- scandium bismuth aluminum oxide ScBi2AlO6 [R3], neutral Bi vacancy (site 2 of 2), 30-atom supercell, referenced to the pure elements: DFT (PBEsol) (remark: doubtful) defect formation enthalpy ΔHf 5.76 eV
- ordered Sn0.3Ge0.4Si0.3 [Cm], neutral Ge antisite on the Si site (next to 1 Ge and 3 Si), 30-atom supercell, referenced to the pure elements: DFT (r2SCAN) defect formation enthalpy ΔHf -0.14 eV
- CdMg4SeTe4 [R-3m], neutral Li interstitial, 30-atom cell, from the pure elements: DFT (r2SCAN) (remark: doubtful: it includes the strain energy of another functional's geometry) defect formation enthalpy ΔHf -0.49 eV
- ordered GaP0.5As0.5 [R3m], neutral P antisite on the As site (site 1 of 2), 32-atom supercell, referenced to the pure elements: DFT (PBEsol) defect formation enthalpy ΔHf -0.20 eV
- Sb3 Sc1 Se2 Te4, neutral Se antisite on the Sb site (site 1 of 3) in a sheet, 20-atom supercell, referenced to the pure elements: revPBE (remark: doubtful: it includes the strain energy of another functional's geometry) defect formation enthalpy ΔHf 0.96 eV
- indium gallium arsenide InGa2As3 [Pm], neutral As antisite on the Ga site (site 1 of 4), 24-atom supercell, referenced to the pure elements: DFT (PBEsol) defect formation enthalpy ΔHf 1.70 eV
- magnesium aluminum oxide MgAl2O4 [Imma], neutral Mg vacancy, 28-atom supercell, referenced to the pure elements: SevenNet-0 (machine-learned potential) defect formation enthalpy ΔHf 8.26 eV
- beta-MoB, neutral O at an interstitial site, 28-atom supercell, Mo-rich conditions: DFT (r2SCAN) (remark: doubtful: it includes the strain energy of another functional's geometry) defect formation enthalpy ΔHf 3.50 eV
- tungsten molybdenum carbide WMoC [P21212], neutral C vacancy (next to 4 Mo and 2 W), 24-atom supercell, referenced to the pure elements: PET-MAD-S 1.6 (machine-learned potential) defect formation enthalpy ΔHf 1.20 eV
- gold antimonide AuSb2 [Pa-3], neutral Au vacancy, 24-atom supercell, Au-rich conditions: RPBE (remark: doubtful: it includes the strain energy of another functional's geometry) defect formation enthalpy ΔHf 0.75 eV
- ordered W0.5Mo0.5S2, neutral S vacancy (next to 2 Mo and 1 W) in a sheet, 36-atom supercell, referenced to the pure elements: DFT (r2SCAN) defect formation enthalpy ΔHf 3.02 eV
- ordered Hf0.25Zr0.75S2 [P1], neutral Zr vacancy (site 1 of 3), 24-atom supercell, referenced to the pure elements: SevenNet-0 (machine-learned potential) defect formation enthalpy ΔHf 6.00 eV
- Ti3AlN4 [P-43m], neutral Al vacancy, 32-atom cell, from the pure elements: DFT (r2SCAN) defect formation enthalpy ΔHf 1.96 eV
- ordered Si1.5Ge0.5C [P21], neutral Ge antisite on the Si site (site 2 of 3), 24-atom supercell, referenced to the pure elements: DFT (r2SCAN) defect formation enthalpy ΔHf 0.82 eV
- Sn2Si3Ge5 [I-4m2], neutral Sn vacancy, 30-atom cell, from the pure elements: SCAN defect formation enthalpy ΔHf 2.39 eV
- Cd1 Ga2 Ge1 N4 [I-4], neutral Ga antisite on the Ge site, 32-atom supercell, referenced to the pure elements: MACE-MPA-0 (machine-learned potential) defect formation enthalpy ΔHf 0.09 eV
- Hf3Zr4Sn [Pmm2], neutral Zr-on-Hf antisite (site 3 of 3), 32-atom cell, from the pure elements: PET-MAD-S 1.6 (machine-learned potential) defect formation enthalpy ΔHf -0.04 eV
- strontium palladium oxide Sr2PdO3 [Immm], neutral O vacancy (next to 2 Pd), 30-atom supercell, referenced to the pure elements: optB86b-vdW (remark: doubtful: it includes the strain energy of another functional's geometry) defect formation enthalpy ΔHf 3.05 eV
- Br2 Ge3 I4 [P-3m1], neutral I vacancy (site 2 of 2), 36-atom supercell, referenced to the pure elements: DFT (LDA) (remark: doubtful: it includes the strain energy of another functional's geometry) defect formation enthalpy ΔHf 2.86 eV
- BaAg2O2 [I41/amd], neutral Ag interstitial, 30-atom cell, from the pure elements: r²SCAN+rVV10 defect formation enthalpy ΔHf 2.32 eV
- In2TeSe [R3m], neutral Te vacancy, 28-atom cell, from the pure elements: r²SCAN+D3(BJ) defect formation enthalpy ΔHf 1.82 eV
- Ge1 Si2 [Pm], neutral Ge vacancy (site 2 of 4), 24-atom supercell, Si-rich conditions: DFT (LDA) (remark: doubtful: it includes the strain energy of another functional's geometry) defect formation enthalpy ΔHf 3.50 eV
- copper rhodium sulfide CuRh2S4 [I41/amd], neutral S vacancy, 28-atom supercell, referenced to the pure elements: DFT (PBE) defect formation enthalpy ΔHf 1.68 eV
- Ni-Ag-Al compound NiAg2Al3 [P4/mmm], neutral H at an interstitial site, 24-atom supercell, referenced to the pure elements: MACE-MPA-0 (machine-learned potential) defect formation enthalpy ΔHf 0.83 eV